DFT results

With r2SCAN+rVV10, we obtain for Ca2SrP2 (#164) a magnitude of C_Q(Ca) of 1.59 MHz, a frequency of the uppermost Ca NQR line of 0.341 MHz, a principal EFG component V_zz at the P site of 0.95 ×10²¹ V/m² and a η of the EFG at P of 0.00. Calculations on BiLa3Rb4Se8 (#166) with r2SCAN+rVV10 yield an average volume per atom of 33.1 A^3/atom. Calculations on YRu4B4 (I41/acd) with r2SCAN meta-GGA yield a C11 of 431 GPa, a C12 of 158 GPa, a C13 of 179 GPa, a C33 of 420 GPa, a C44 of 116 GPa and a C66 of 94.5 GPa. With r2SCAN meta-GGA, we obtain for IrFe5 (#65) a position of the reflectivity dip of 400 nm and a reflectivity at the dip of 49 %. With r2SCAN+U, we obtain for VKFr2F6 (#166) an average volume per atom of 19.1 A^3/atom. Calculations on RhNb3 (#225) with r2SCAN meta-GGA yield a real part of the dielectric function at 633 nm of -17 and an imaginary permittivity ε″ at 633 nm of 48. With r2SCAN+U+rVV10 shifted to the HSE06 gap, we obtain for MnCeI6 (#162) a calculated blueshift of the absorption onset from the bandgap of 0.21 eV, a direct optical absorption onset E_onset at 10 μm⁻¹ of 1.80 eV, an optical absorption coefficient for vertical transitions at a wavelength of 589 nm of 14 per μm and an ideal solar conversion efficiency of a 0.5 micron thick PV cell without phonon-assisted absorption of 25.1 %. With r2SCAN meta-GGA, we obtain for In3Ag4Mg2 (#166) an imaginary part of the interband dielectric function at 0.5 eV of 33, an imaginary part of the interband dielectric function at 0.75 eV of 23, an imaginary part of the interband dielectric function at 1 eV of 26, an imaginary part of the interband dielectric function at 1.25 eV of 36, an imaginary part of the interband dielectric function at 1.5 eV of 37 and an imaginary part of the interband dielectric function at 2 eV of 24.